Compound  Symmetry  Case  Theory  Result
MnSi3V12  #47  -  r²SCAN  partial DOS of V 3d states at E_F per eV and V atom 0.96; partial DOS of Mn 3d states at E_F per eV and Mn atom 0.49; partial DOS of Si 3p states at E_F per eV and Si atom 0.12
La2Al3Ge4  Cmce  -  r²SCAN  ε_1 at 633 nm 1.0; absorptive part ε_2 of the complex permittivity for 633 nm light 34
AgO10V4  #1  -  r2SCAN+U  single-crystal elastic constant C45 -2.4 GPa; single-crystal elastic constant C46 -3.0 GPa; single-crystal elastic constant C56 0.5 GPa
AgAl4Ba2In3  #115  -  r²SCAN  ε_1 at 633 nm 0.01; absorptive part ε_2 of the complex permittivity for 633 nm light 30
A15 AlNb3  -  -  r²SCAN  electric field gradient V_zz at Nb 14.5 ×10²¹ V/m²; asymmetry parameter of the electric field gradient at Nb 0.00; Nb NQCC (absolute value) 112 MHz; highest ν_NQR(Nb) 18.7 MHz; electric field gradient V_zz at Al 0.00 ×10²¹ V/m²
AmO12Y6  #148  -  r²SCAN  formation energy per atom -3.56 eV atom⁻¹
CsSSe2SiTl  #12  -  r2SCAN+rVV10 shifted to the HSE06 gap  refractive index n_b at 589 nm 2.33; refractive index at 589 nm in a direction 20° from the a axis 2.41; refractive index at 58° from [001] at a wavelength of 589 nm 2.53
CsLiNpSe3  #63  -  r2SCAN+rVV10  volume 29.6 Å^3/atom
Ge3Pd4SbSr2  #115  -  r²SCAN  width of the hyperbolic region 0.00 eV; mean imaginary part of the interband dielectric function from 800 to 2500 nm 34
AlSi2Y  #164  -  r²SCAN  formation energy per atom -0.49 eV atom⁻¹
ClLa3O3  #148  -  r²SCAN  calculated E_g (direct) 0.74 eV
Ca2IrCuGa  Imm2  193Ir Mössbauer spectrum  r²SCAN  δ(Ir) relative to metallic Ir 1.00 mm/s